Formula; System; Method; Remark; Bulk energy of the parent phase with respect to monoclinic P21/c bulk [meV per cation]
vacuum-separated HfO₂ (001) slab containing 6 cation planes and constructed from the non-centrosymmetric orthorhombic structure (space group Pca2_1); bulk P ∥ c, 1 NH₃/face taken up in a 26 Å² cell, P+ and P− faces as cut; r2SCAN on r2SCAN+rVV10 geometries; not checked against measurements; 61.7
a free-standing (011) film of 8 cation layers cut from polar orthorhombic (Pca21) Hf0.5Zr0.5O2; polar axis c, Hf and Zr in alternate planes, with 1 HCl taken up on each face per 37 Å² cell; r2SCAN+rVV10; not checked against measurements; 38.7